{"compound": "Li2YAlO4", "space_group": "I-42m", "method": "r2SCAN meta-GGA", "direction-averaged hole mass mh (harmonic mean) [m_0]": 2.201}